PBE gives orthorhombic indium monochloride (space group Pnma) a formation energy per atom of -0.87 eV per atom. In experiments on InCl (P213), the formation enthalpy is -186 kJ/mol (298 K).
r2SCAN predicts that antiperovskite Mn3NSn (space group Pm-3m) has a formation energy per atom of -0.33 eV per atom.
r²SCAN+rVV10 gives orthorhombic AlMgSbSe (space group Pmn2_1) a formation energy per atom of -0.79 eV per atom.
HSE06 gives tetragonal cesium silver bromide (CsAgBr2) (space group P4/nmm) a formation energy per atom of -1.24 eV per atom.
r2SCAN gives La4Mg3Al (space group Im-3m) a formation energy per atom of -0.19 eV per atom.
r2SCAN predicts that monoclinic neodymium manganese germanide (NdMnGe3) (space group Cm) has a formation energy per atom of -0.38 eV per atom.
r2SCAN gives monoclinic Tb-Ir-Cu-Be compound Tb2Ir2CuBe (space group C2/m) a formation energy per atom of -0.65 eV per atom.
r2SCAN gives Gd2MgTe4 (space group P-3m1) a formation energy per atom of -1.44 eV per atom.
r2SCAN predicts that monoclinic sodium barium iron oxide (NaBaFe2O6) (space group C2/m) has a formation energy per atom of -1.78 eV per atom.
HSE06 predicts that rutile hafnium(IV) oxide has a formation energy per atom of -3.60 eV per atom. In the lab, HfO2 (phase not stated) shows a formation enthalpy of -271 kcal/mol (298 K).
PBE gives tetragonal yttrium rhodium platinum silicide (YRhPtSi2) (space group P4/nmm) a formation energy per atom of -1.12 eV per atom.
r2SCAN gives orthorhombic potassium actinium fluoride (KAcF4) (space group Pmn2_1) a formation energy per atom of -4.03 eV per atom.
r2SCAN gives hexagonal F6KRbSi (space group P6_3mc) a formation energy per atom of -3.42 eV per atom.
r2SCAN predicts that cubic manganese germanide (Mn2Ge) (space group F-43m) has a formation energy per atom of -0.04 eV per atom.
r²SCAN+U gives tetragonal iron monoxide (space group I4/mmm) a formation energy per atom of -1.42 eV per atom. In experiments on FeO (wüstite, Fm-3m), the formation enthalpy is -272 kJ/mol (298.15 K, actual composition about Fe0.95O).
PBE predicts that orthorhombic bismuth(III) iodide (space group Cmcm) has a formation energy per atom of -0.41 eV per atom. Measurements on BiI3 (R-3) find a formation enthalpy of -150.7 kJ/mol (298 K).